{"formula": "Lu4NO3", "sg": "Pm-3m", "xc": "DFT (PBEsol)", "Poisson's ratio (Voigt–Reuss–Hill average)": 0.245, "aggregate compressional wave velocity VP [km s⁻¹]": 4.988, "polycrystalline shear wave velocity [km s⁻¹]": 2.898, "elastic Debye temperature θD [K]": 411.2}